First-principles data

compound  space group  functional  result
ScRh₂Si  I4/mmm  r2SCAN  resistivity times mean free path along worst axis 62.1 ×10⁻¹⁶ Ω m²
Y₃Ag₂In₉  Immm  r2SCAN  resistivity times mean free path along worst axis 33.3 ×10⁻¹⁶ Ω m²
FePd₄  I4/m  r2SCAN  resistivity times mean free path along worst axis 13.5 ×10⁻¹⁶ Ω m²; spin polarisation of current 47 %
Sc2W4Si5  Ibam  r2SCAN  resistivity times mean free path along worst axis 38.7 ×10⁻¹⁶ Ω m²
ordered Ba₀.₂Ca₀.₈Au  P4/mmm  r2SCAN  resistivity times mean free path along worst axis 18.1 ×10⁻¹⁶ Ω m²
Sr₂Pd₃BiSb₄  P4̄m2  r2SCAN+rVV10  resistivity times mean free path along worst axis 53.7 ×10⁻¹⁶ Ω m²
La8Co2Ag3  C2/m  r2SCAN  resistivity times mean free path along worst axis 33.5 ×10⁻¹⁶ Ω m²; spin polarisation of current -5 %
KAg₃Br₆  Cmmm  r2SCAN+rVV10  resistivity times mean free path along worst axis 163 ×10⁻¹⁶ Ω m²